## diamond-cubic germanium (Fd3̄m, no. 227), Ga_Ge–V_Ge center, at the measured lattice, charge -2, spin 1/2, about Cs symmetry, nucleus: Ge with 4 Ge at 2.45 to 2.47 Å, 4.3 Å from the atom with the most spin, mean of 2 alike
PBEsol on HSE06 geometries results
remark: probably depends on the cell's size; sensitive to the k-mesh; the isotropic part lacks core polarization
isotropic ⁷³Ge hyperfine constant: -5.24 MHz
⁷³Ge anisotropic hf coupling A_aniso (A∥ = A_iso + 2A_aniso): -1.70 MHz